According to r²SCAN on HSE06 geometries, Ni_Si in silicon (Si) (charge -2, spin 1, about C3v symmetry, nucleus: Si with 4 Si at 2.36 to 2.37 Å, 3.8 Å from the atom with the most spin, mean of 6 alike) has a net spin on the atom (in its Voronoi cell) of 0.036 electrons.
At the DFT-HSE06 level, C_Be in wurtzite beryllium oxide (No. 186) shows a distance from the C atom to its nearest neighbour, O (charge +2) of 1.41 Å, a displacement of the C atom from the lattice site (charge +2) of 0.00 Å, a distance from the C atom to its nearest neighbour, O (charge 0) of 1.45 Å, a displacement of the C atom from the lattice site (charge 0) of 0.88 Å, a distance from the C atom to its nearest neighbour, O (charge -2) of 1.26 Å and a displacement of the C atom from the lattice site (charge -2) of 1.72 Å.